We ran r2SCAN+rVV10 on C10H12CuN8S2 (P21/c) and found that its conduction-band density-of-states effective mass is 20 m_e, its conduction band effective density of states N_c at room temperature is 2.3e+21 cm⁻³, its E(next same-spin CB) − E(lowest CB) is 0.00 eV, its energy distance to the bottom of the conduction band of opposite spin is 2.29 eV, its hole effective mass m_h* is 9.8 m_e and its hole DOS effective mass is 9.3 m_e.
We ran r2SCAN+rVV10 shifted to the HSE06 gap on BaAgSbSe3 (C2/c) and found that its refractive index along the b axis at 589 nm is 3.16, its refractive index n for 589 nm light polarised at 8° to the c axis is 3.24 and its refractive index n for 589 nm light polarised nearly normal to the b–c plane is 3.57.
We ran r²SCAN on WRhPt3 (C2/c) and found that its cell volume per atom is 14.9 A^3/atom.
We ran r2SCAN+rVV10 on CsBe2Cl5 (C2) and found that its valence-band separation E_v1 − E_v2 is 0.00 eV.